Simulation summary

formula, case, theory, remark, result
anatase TiO2 with 3 V for Ti and 1 Li for Ti in 16 formula units, "lowest arrangement found, stress-free, space group P1", r2SCAN+rVV10, not checked against measurements, mean bond length of Ti 1.941 Å; effective coordination number of Ti 5.8; mean bond length of V 1.785 Å; effective coordination number of V 4.4; mean bond length of Li 2.037 Å; effective coordination number of Li 5.3
α-PbO2-type (TiO2)_12 cell with 1 × Sr_Ti and 1 × V_O, "lowest arrangement found, stress-free, space group P1", r2SCAN+rVV10, not checked against measurements; the α-PbO2-type cell is partly reconstructed; the α-PbO2-type cell's phonons weren't tested, mean bond length of Ti 1.917 Å; effective coordination number of Ti 5; mean bond length of Sr 2.542 Å; effective coordination number of Sr 7.5
anatase TiO2 with 1 La for Ti and 1 P for Ti in 16 formula units, "lowest arrangement found, stress-free, space group P1", r2SCAN+rVV10, not checked against measurements, mean bond length of Ti 1.936 Å; shortest bond of Ti 1.724 Å; effective coordination number of Ti 5.6; largest displacement of Ti from its ideal site 0.35 Å; mean bond length of La 2.309 Å; shortest bond of La 2.217 Å